Computed values

Formula	Space group	System	Functional	Remark	Result
α-Al2O3	R-3c, rhombohedral	F diffusing interstitially, path: the lowest for long-range travel within one plane, charge +1	r²SCAN	a rival form or path lies close; not checked against measurements	pressure derivative of the migration barrier, dE_m/dP -1.2 Å^3; ∂Em/∂ε_biax in the (001) plane, tensile strain positive 48 meV/%; minimum strain derivative of the migration barrier over orientations, uniaxial stress along [100] (tensile strain positive) -38 meV/%; maximum strain derivative of the migration barrier over orientations, uniaxial stress along [100] (tensile strain positive) 58 meV/%
monoclinic ZrO2	-	Li diffusing interstitially, path: the lowest for long-range travel within one plane, charge +1	r²SCAN	a rival form or path lies close; not checked against measurements	pressure derivative of the migration barrier, dE_m/dP 1.6 Å^3; ∂Em/∂ε_biax in the (001) plane, tensile strain positive -38 meV/%; dE_m/dε (uniaxial stress ∥ [100], tensile ε > 0) 28 meV/%
β-Si3N4	-	O diffusing interstitially, path: the lowest for long-range travel along one line, charge -2	HSE06	a rival form or path lies close; not checked against measurements	pressure derivative of the migration barrier, dE_m/dP -2.1 Å^3; ∂Em/∂ε_biax in the (001) plane, tensile strain positive 100 meV/%; minimum strain derivative of the migration barrier over orientations, uniaxial stress along [100] (tensile strain positive) -16 meV/%; maximum strain derivative of the migration barrier over orientations, uniaxial stress along [100] (tensile strain positive) 56 meV/%
GaN	-	Zr–vacancy pair moving on the Ga sublattice, path: the lowest for long-range travel, charge -2	r²SCAN	a rival form or path lies close; not checked against measurements	pressure derivative of the migration barrier, dE_m/dP 3.6 Å^3; ∂Em/∂ε_biax in the (001) plane, tensile strain positive 53 meV/%; minimum strain derivative of the migration barrier over orientations, uniaxial stress along [100] (tensile strain positive) 9 meV/%; maximum strain derivative of the migration barrier over orientations, uniaxial stress along [100] (tensile strain positive) 28 meV/%
Ir	-	Ga–vacancy pair moving on the Ir sublattice, path: the lowest for long-range travel	PBEsol	this method missed its lab check	pressure derivative of the migration barrier, dE_m/dP 2.2 Å^3; strain derivative of the migration barrier for biaxial strain in the (111) plane (tensile positive), minimum over orientations -146 meV/%; strain derivative of the migration barrier for biaxial strain in the (111) plane (tensile positive), maximum over orientations -54 meV/%; minimum strain derivative of the migration barrier over orientations, uniaxial stress along [100] (tensile strain positive) -144 meV/%; maximum strain derivative of the migration barrier over orientations, uniaxial stress along [100] (tensile strain positive) 37 meV/%
C	Fd-3m, cubic	S diffusing interstitially, path: the lowest for long-range travel, charge 0	r²SCAN	this method missed its lab check	pressure derivative of the migration barrier, dE_m/dP 1.3 Å^3; strain derivative of the migration barrier for biaxial strain in the (001) plane (tensile positive), minimum over orientations -103 meV/%; strain derivative of the migration barrier for biaxial strain in the (001) plane (tensile positive), maximum over orientations -50 meV/%; minimum strain derivative of the migration barrier over orientations, uniaxial stress along [110] (tensile strain positive) -248 meV/%; maximum strain derivative of the migration barrier over orientations, uniaxial stress along [110] (tensile strain positive) 199 meV/%
ZnGaInO4	P2/m, monoclinic	Co diffusing interstitially, with its cations ordered, path: the lowest for long-range travel along one line, charge +2	HSE06	a rival form or path lies close; not checked against measurements	pressure derivative of the migration barrier, dE_m/dP -1.3 Å^3
monoclinic HfO2	-	vanadium diffusing interstitially, path: the lowest for long-range travel along one line, charge +2	HSE06	a rival form or path lies close; not checked against measurements	pressure derivative of the migration barrier, dE_m/dP 9.3 Å^3
rhombohedral AlLaO3	-	N–vacancy pair moving on the O sublattice, path: the lowest for long-range travel, charge +1	PBEsol	rough, as the host's stress is far from linear; a rival form or path lies close; an unconfirmed saddle; not checked against measurements	pressure derivative of the migration barrier, dE_m/dP 3.6 Å^3; ∂Em/∂ε_biax in the (001) plane, tensile strain positive -59 meV/%; minimum strain derivative of the migration barrier over orientations, uniaxial stress along [100] (tensile strain positive) -87 meV/%; maximum strain derivative of the migration barrier over orientations, uniaxial stress along [100] (tensile strain positive) 43 meV/%
ZrHfO4	Pc, monoclinic	Zn diffusing interstitially, an ordered alloy, path: the lowest for long-range travel along one line, charge +2	HSE06	a rival form or path lies close; not checked against measurements	pressure derivative of the migration barrier, dE_m/dP 0.4 Å^3; ∂Em/∂ε_biax in the (001) plane, tensile strain positive -19 meV/%; dE_m/dε (uniaxial stress ∥ [100], tensile ε > 0) -25 meV/%
α-quartz SiO2	P3221, trigonal	S diffusing interstitially, path: the lowest for long-range travel along one line, charge -2	r²SCAN	a rival form or path lies close; not checked against measurements	pressure derivative of the migration barrier, dE_m/dP 3.1 Å^3; ∂Em/∂ε_biax in the (001) plane, tensile strain positive -8 meV/%; minimum strain derivative of the migration barrier over orientations, uniaxial stress along [100] (tensile strain positive) -27 meV/%; maximum strain derivative of the migration barrier over orientations, uniaxial stress along [100] (tensile strain positive) 19 meV/%
Cu	-	In–vacancy pair moving on the Cu sublattice, path: the lowest for long-range travel	RPBE	the same calculation in PBEsol missed its lab check	pressure derivative of the migration barrier, dE_m/dP 2.1 Å^3; strain derivative of the migration barrier for biaxial strain in the (111) plane (tensile positive), minimum over orientations -26 meV/%; strain derivative of the migration barrier for biaxial strain in the (111) plane (tensile positive), maximum over orientations -15 meV/%; minimum strain derivative of the migration barrier over orientations, uniaxial stress along [100] (tensile strain positive) -56 meV/%; maximum strain derivative of the migration barrier over orientations, uniaxial stress along [100] (tensile strain positive) 31 meV/%
bixbyite In2O3	Ia-3	F migration by the vacancy mechanism, path: the lowest for long-range travel, on O's site, paired with a vacancy of O, charge +3	PBEsol	the pair may not be bound; a rival form or path lies close; not checked against measurements	pressure derivative of the migration barrier, dE_m/dP 2.9 Å^3; strain derivative of the migration barrier for biaxial strain in the (001) plane (tensile positive), minimum over orientations -62 meV/%; strain derivative of the migration barrier for biaxial strain in the (001) plane (tensile positive), maximum over orientations -2 meV/%; minimum strain derivative of the migration barrier over orientations, uniaxial stress along [110] (tensile strain positive) -43 meV/%; maximum strain derivative of the migration barrier over orientations, uniaxial stress along [110] (tensile strain positive) 28 meV/%
Ge	-	Hf diffusing interstitially, path: the lowest for long-range travel, charge +2	PBEsol	the same calculation in r2SCAN missed its lab check	pressure derivative of the migration barrier, dE_m/dP 12.2 Å^3; ∂Em/∂ε_biax in the (001) plane, tensile strain positive -60 meV/%; minimum strain derivative of the migration barrier over orientations, uniaxial stress along [110] (tensile strain positive) -32 meV/%; maximum strain derivative of the migration barrier over orientations, uniaxial stress along [110] (tensile strain positive) -26 meV/%
GaAs	-	Ti–vacancy pair moving on the Ga sublattice, path: the lowest for long-range travel, charge -2	HSE06	a rival form or path lies close; the same calculation in r2SCAN missed its lab check	pressure derivative of the migration barrier, dE_m/dP 1.5 Å^3; strain derivative of the migration barrier for biaxial strain in the (001) plane (tensile positive), minimum over orientations -44 meV/%; strain derivative of the migration barrier for biaxial strain in the (001) plane (tensile positive), maximum over orientations 41 meV/%; minimum strain derivative of the migration barrier over orientations, uniaxial stress along [110] (tensile strain positive) -37 meV/%; maximum strain derivative of the migration barrier over orientations, uniaxial stress along [110] (tensile strain positive) 35 meV/%
wurtzite ZnO	P63mc	Cu migration by the vacancy mechanism, path: the lowest for long-range travel within one plane, on Zn's site, paired with a vacancy of Zn, charge -2	r²SCAN	a rival form or path lies close; not checked against measurements	pressure derivative of the migration barrier, dE_m/dP -5.8 Å^3